We ran HSE06 on the Li_i–Sc_Hf pair in monoclinic hafnium(IV) oxide (P21/c, #14) (charge +1, spin 1/2, about C1 symmetry, nucleus: O with 3 Hf at 2.04 to 2.16 Å, 2.73 Å from the atom with the most spin) and found that its ¹⁷O isotropic hyperfine coupling constant is -10.2 MHz, its uniaxial hyperfine constant b of the oxygen-17 nucleus (A∥ = a + 2b) is -10.4 MHz, its net spin within the atom's Voronoi cell is 0.059 electrons, its s-orbital spin population in the atom's PAW sphere is 0.002 electrons and its integrated p spin density inside the atomic PAW sphere is 0.053 electrons.
When the Zn_Al–C_O pair in alpha-aluminum(III) oxide (charge +2, spin 1/2, about C1 symmetry, nucleus: O with 3 Al at 1.79 to 1.91 Å, 2.59 Å from the atom with the most spin) is calculated with PBEsol on HSE06 geometries, the ¹⁷O isotropic hyperfine coupling constant is -15.8 MHz, the uniaxial hyperfine constant b of the oxygen-17 nucleus (A∥ = a + 2b) is -8.06 MHz, the nuclear quadrupole coupling constant of ¹⁷O is 2.35 MHz and the net spin within the atom's Voronoi cell is 0.050 electrons.
We ran r2SCAN on HSE06 geometries on Au_Zr in monoclinic zirconium(IV) oxide (P21/c, #14) (charge 0, spin 1/2, about C1 symmetry, nucleus: O with 3 Zr at 2.08 to 2.18 Å and 1 O at 2.38 Å, 2.38 Å from the atom with the most spin) (remark: this charge is never the stable one; in a test radical the isotropic part was over 25% off the all-electron value) and found that its ¹⁷O isotropic hyperfine coupling constant is -42.8 MHz and its uniaxial hyperfine constant b of the oxygen-17 nucleus (A∥ = a + 2b) is -31.8 MHz.